formula  symmetry  method  remark  ΔH<sub>mix</sub> relative to In<sub>3</sub>N<sub>2</sub>As (Imm2) and Ga<sub>3</sub>N<sub>2</sub>As (Imm2) [meV/atom]
InGa2N2As  Cm  vdW-DF2  doubtful: it includes the strain energy of another functional's geometry  -1.416
InGa<sub>5</sub>N<sub>4</sub>As<sub>2</sub>  P1, no. 1  vdW-DF2  doubtful: it includes the strain energy of another functional's geometry  3.281